Calculations on the (100) facet of monoclinic SnSeTe (C2/m) (t<sub>film</sub> = 11.6 Å) with PBEsol yield a surface energy of 0.1 J/m2. With mTASK, we obtain for a neutral Zr vacancy in Mg2ZrTiN4 (P2/m) (48-atom cell) (remark: doubtful: the moment doesn't fit the electron count, so bands are partly filled on this k-mesh) a net spin moment of the cell of 3.854 μB and a largest spin moment on one atom of 0.573 μB. With PBEsol, we obtain for the (001) facet of monoclinic NiCu (C2/m) (t<sub>film</sub> = 15.4 Å) (remark: doubtful) a net moment of 0.0 μB/atom. With LDA, we obtain for TiRhZn (P-3m1) a density of states within about 0.4 eV of the Fermi level of 0.592 states/eV per atom. Calculations on hexagonal NbSe<sub>2</sub> (P6<sub>3</sub>/mmc) with rev-vdW-DF2 yield a density of states within about 0.4 eV of the Fermi level of 0.631 states/eV per atom. Calculations on rhombohedral K<sub>3</sub>Au<sub>3</sub>As<sub>2</sub> (R-3m) with PBEsol yield an elastic constant C33 of 55.15 GPa, an elastic constant C44 of 10.65 GPa, a Poisson's ratio (Hill average) of 0.325, a longitudinal speed of sound in a polycrystal of 2.473 km/s, a transverse speed of sound in a polycrystal of 1.259 km/s and an elastic Debye temperature of 140.3 K. With PET-OMAD-S (machine-learned potential), we obtain for a neutral Zn-on-Pd antisite defect (Zn<sub>Pd</sub>) (site 3 of 3) in tetragonal Ba<sub>2</sub>Pd<sub>4</sub>Zn<sub>3</sub>Ga (P-4m2) (30-atom supercell, referenced to the pure elements) a defect formation energy of 1.0 eV. With r2SCAN, we obtain for the (100) facet of orthorhombic Ga<sub>3</sub>NPAs (Imm2) (t<sub>film</sub> = 7.4 Å) a theoretical smallest direct gap of 0.310 eV. With PBEsol, we obtain for tetragonal Fe<sub>2</sub>PtB<sub>2</sub> (P4/mbm) a density of states within about 0.4 eV of the Fermi level of 0.738 states/eV per atom, a spin polarisation near the Fermi level of -27.97 %, a shear modulus (Hill average) of 97.22 GPa, a Young's modulus (Hill average) of 259.5 GPa, an elastic constant C11 of 411.2 GPa and an elastic constant C12 of 194.3 GPa. Calculations on monoclinic Al<sub>2</sub>Nb<sub>2</sub>C<sub>3</sub> (C2/m) with rVV10 (remark: doubtful: it includes the strain energy of another functional's geometry) yield an energy of formation of 0.0 eV/atom. With PBEsol+DMFT, we obtain for trigonal Ta<sub>4</sub>CrMo<sub>5</sub>C<sub>4</sub>N<sub>6</sub> (P3m1) (close dopant pair) a largest lasting moment of a d shell in the paramagnet of 2.211 μB and a largest instantaneous moment of a d shell of 2.783 μB. With BEEF-vdW, we obtain for the (010) facet of monoclinic Cd<sub>2</sub>P<sub>3</sub>I (C2/c) (t<sub>film</sub> = 9.3 Å) (remark: doubtful: it includes the strain energy of another functional's geometry) a surface energy of 0.7 J/m2. Calculations on a substitutional Pb impurity at the Bi site (Pb<sub>Bi</sub>) in a sheet of SiBiTe<sub>3</sub> (1-in-6 replacement) with PBEsol (remark: doubtful) yield a net spin moment of the cell of 0.496 μB and a largest spin moment on one atom of 0.040 μB. Calculations on a substitutional As impurity at the S site (As<sub>S</sub>) (site 1 of 4) in monoclinic CsCrP<sub>2</sub>S<sub>7</sub> (C2) (1-in-28 replacement) with SOGGA (remark: doubtful: it includes the strain energy of another functional's geometry) yield a substitution energy of 1.8 eV. Calculations on the (010) facet of monoclinic Cu<sub>2</sub>SiS<sub>3</sub> (Cc) (t<sub>film</sub> = 5.5 Å) with HSEsol yield an electron affinity of 5.6 eV. With LDA, we obtain for a substitutional Cu impurity at the Nb site (Cu<sub>Nb</sub>) in lithium niobite (LiNbO<sub>2</sub>) (1-in-8 replacement) (remark: doubtful: it includes the strain energy of another functional's geometry) a substitution energy of 5.3 eV.